Computed values

La16Bi15AlO48 [R3] / B3LYP / formation energy from the elements: -2.47 eV atom⁻¹
La2MgGeO6 [P21/c] / hybrid DFT (HSE06) / formation energy from the elements: -2.95 eV atom⁻¹
RhGa5 [I4/mcm] / DFT (r2SCAN) / formation energy from the elements: -0.32 eV atom⁻¹
Y2Cd [I4/mmm] / r²SCAN+rVV10 / formation energy from the elements: -0.25 eV atom⁻¹